Calculated properties

compound  space group  system  functional  N(E) within ~0.2 eV of EF [states/eV per atom]
SrLaSi4  I-4m2  (100) surface, 4.4 Å film  hybrid DFT (HSE06)  0.514